DFT results

formula  system  functional  remark  C_Q(¹⁷O) [MHz]
low-density a-InGaZnO4 (ρ = 5.24 g/cm³)  O atom (bonded to 1 In and 2 Zn at 1.94 to 2.06 Å), defect-free, quenched sample 4  HSE06 on r2SCAN geometries  such values missed their lab check; a learned potential made the glass  5.53